crystal & space group & case & functional & unpaired electrons (charge +2) & unpaired electrons (charge 0) & unpaired electrons (charge -1) & unpaired electrons (charge -2) \\
\hline
Sr$_{6}$CaHf(BO$_{3}$)$_{6}$ & R$\bar{3}$ & V$_{\mathrm{O}}$ center, crystallographic site 18f, atomic coordinates (0.01, 0.26, 0.19) & r2SCAN with HSE06 band edges & 0.00 & 0.00 & 1 & 0.00 \\